r2SCAN gives an added chlorine atom in amorphous Mo2C (averaged over structural models) (remark: not checked against measurements; a site's energy may be too low, if the glass itself settled; a most stable site has a host atom moved to another place, and a lower one may have been missed; an unconverged hop may be higher; the glass itself settled at a site, which makes this unsure; a learned potential made the glass) a ΔZPE of the diffusion activation energy of -0.01 eV.